First-principles data

ZrTiMnAl3 intermetallic (space group P63mc) by r²SCAN => volume per atom 16.6 Å3/atom